Computed values

At the HSE level, the (001) surface plane of HoB12 (holmium dodecaboride) (Fm-3m, no. 225) (3.7 Å slab) shows a computed band gap of 0.00 eV. As measured, bulk HoB12 (Fm-3m) has a band gap of 0 eV (metallic, no gap).

According to r²SCAN, V_Hg⁰ (site 2 of 2) in CdHg3S2Te2 (Amm2, no. 38) (supercell size: 32 atoms, reference: pure elements) has a formation energy of 1.38 eV.